Computed values

According to HSEsol, AlBN₂ (P3m1, no. 156) (shear strain of +2.25% between the [112̄0] and [11̄00] directions) has a calculated band gap of 5.3 eV.